Computed values

According to PW91, neutral lithium in an interstitial position in pyrite PtP2 (24-atom cell, Pt-rich) (remark: doubtful: it includes the strain energy of another functional's geometry) has a formation energy of 1.9 eV. At the DFT-LDA level, a neutral Ge vacancy (site 1 of 5) in SiGe5N8 [Pm] (28-atom cell, from the pure elements) (remark: doubtful: it includes the strain energy of another functional's geometry) shows a formation energy of 9.9 eV. At the PET-OMat-S (machine-learned potential) level, a neutral tellurium vacancy (next to 3 Sb and 3 Sn) in BiSnSbTe4 [R3m, rhombohedral] (28-atom cell, from the pure elements) (remark: doubtful: it includes the strain energy of another functional's geometry) shows a formation energy of 1.7 eV. According to DFT (PBEsol), a neutral S vacancy in a sheet of ZrS2 (36-atom cell, Zr-rich) has a formation energy of 0.5 eV. At the MEAM (force field) level, a neutral native aluminum interstitial in dhcp Al (36-atom cell, from the pure elements) shows a formation energy of 2.8 eV. According to WC, neutral antisite indium on the arsenic sublattice in InNi6As [P4/mmm, tetragonal] (32-atom cell, from the pure elements) (remark: doubtful: it includes the strain energy of another functional's geometry) has a formation energy of 0.7 eV. According to rev-vdW-DF2, a neutral nitrogen vacancy in ReNCl4 [I4, tetragonal] (24-atom cell, from the pure elements) has a formation energy of 0.1 eV. According to DFT (PBE), a neutral Hf vacancy (next to 6 Se) in Hf2Se3Te [P21/m] (24-atom cell, from the pure elements) (remark: doubtful: it includes the strain energy of another functional's geometry) has a formation energy of 5.9 eV. According to DFT (PBEsol), neutral antisite boron on the carbon sublattice (next to 1 C and 8 Nb) in Nb6BC3 [C2, monoclinic] (30-atom cell, from the pure elements) has a formation energy of -1.2 eV. At the MACE-MPA-0 (machine-learned potential) level, a neutral nickel vacancy (site 1 of 6) in Ni6Pt2GeSi3 [Pm, monoclinic] (24-atom cell, from the pure elements) shows a formation energy of 0.8 eV. At the DFT (PBE) level, a neutral oxygen vacancy (site 4 of 8) in SnGeSi6O16 [C2, monoclinic] (24-atom cell, from the pure elements) (remark: doubtful: it includes the strain energy of another functional's geometry) shows a formation energy of 3.2 eV. According to PBE+D3(BJ), a neutral aluminum vacancy (5-fold site) in Al4Ba [I4/mmm, tetragonal] (45-atom cell, Al-rich) (remark: doubtful: it includes the strain energy of another functional's geometry) has a formation energy of 1.5 eV. At the PBE+D3(BJ) level, a neutral iodine vacancy (next to 1 Au and 2 Li) in Au2AgLiI8 [P-1, triclinic] (24-atom cell, from the pure elements) shows a formation energy of 1.5 eV. At the r2SCAN meta-GGA level, a neutral cobalt vacancy in AlCoAg [I4mm, tetragonal] (27-atom cell, from the pure elements) (remark: doubtful: it includes the strain energy of another functional's geometry) shows a formation energy of 0.2 eV. At the DFT-LDA level, a neutral carbon vacancy (site 3 of 5) in SnSi4C5 [Cm, monoclinic] (30-atom cell, from the pure elements) shows a formation energy of 4.6 eV. According to SevenNet-l3i5 (machine-learned potential), a neutral oxygen vacancy (next to 1 Ge, 1 Hf and 1 Si) in HfGe2SiO8 [Cmmm, orthorhombic] (24-atom cell, from the pure elements) has a formation energy of 4.5 eV. According to r2SCAN meta-GGA, a neutral magnesium vacancy in AlMgB4 [Immm, orthorhombic] (24-atom cell, from the pure elements) has a formation energy of 2.1 eV. At the SevenNet-0 (machine-learned potential) level, neutral oxygen in an interstitial position in rock-salt AgCl [Fm-3m, cubic] (32-atom cell, Cl-rich) shows a formation energy of 1.1 eV. According to DFT (PBE), a neutral native nitrogen interstitial in willemite-II Si3N4 [I-43d, cubic] (28-atom cell, N-rich) (remark: doubtful: it includes the strain energy of another functional's geometry) has a formation energy of 5.3 eV. At the SevenNet-0+D3(BJ) (machine-learned potential) level, neutral antisite selenium on the bismuth sublattice (next to 3 S and 3 Se) in Bi2Sb2S3Se3 [Cm, monoclinic] (30-atom cell, from the pure elements) shows a formation energy of 1.3 eV. According to PET-OMAD-S (machine-learned potential), neutral antisite germanium on the silicon sublattice (site 3 of 7) in GeSi7 [P1, triclinic] (32-atom cell, Ge-rich) has a formation energy of 0.0 eV. According to PET-OMat-S (machine-learned potential), neutral antisite gallium on the aluminum sublattice in AlGaP2 [R3m, rhombohedral] (28-atom cell, from the pure elements) has a formation energy of 0.2 eV. According to PBE+D3(BJ), a neutral Mo vacancy in WMoS4 [P-3m1] (48-atom cell, from the pure elements) has a formation energy of 6.9 eV. According to DFT (PBE), a neutral germanium vacancy (site 2 of 3) in Si2CGe [Cm, monoclinic] (36-atom cell, from the pure elements) (remark: doubtful: it includes the strain energy of another functional's geometry) has a formation energy of 0.5 eV. At the DFT (PBE) level, a neutral strontium vacancy in HfFe2SrO6 [R3, rhombohedral] (40-atom cell, from the pure elements) shows a formation energy of 6.3 eV. At the SevenNet-l3i5 (machine-learned potential) level, a neutral native oxygen interstitial in InBiO3 [R32, rhombohedral] (30-atom cell, from the pure elements) shows a formation energy of 0.7 eV. At the DFT (PBE) level, a neutral tantalum vacancy in TaZrC2 [P4/mmm, tetragonal] (32-atom cell, from the pure elements) shows a formation energy of 5.6 eV. According to PET-OMat-S (machine-learned potential), a neutral selenium vacancy (next to 3 Hf) in TiHfSe2Te2 [P3m1, trigonal] (24-atom cell, from the pure elements) (remark: doubtful: it includes the strain energy of another functional's geometry) has a formation energy of 3.4 eV. According to PBEsol+D3(BJ), a neutral Na vacancy in NaCdP [P63mc] (24-atom cell, from the pure elements) (remark: doubtful: it includes the strain energy of another functional's geometry) has a formation energy of 2.4 eV. According to PET-OMat-S+D3(BJ) (machine-learned potential), neutral antisite yttrium on the lanthanum sublattice in YLaO3 [P3m1, trigonal] (under +2% of biaxial strain in the (0001) plane, 30-atom cell, from the pure elements) has a formation energy of -0.2 eV. At the DFT (PBE) level, neutral antisite sodium on the aluminum sublattice in α-AlNaO2 (under +1.2% of biaxial strain in the (0001) plane (on the ordered crystal's own axes), 28-atom cell, from the pure elements) shows a formation energy of 8.1 eV. According to DFT (PBE), a neutral Si interstitial in GeSi5N8 [Pm] (28-atom cell, from the pure elements) has a formation energy of 6.0 eV.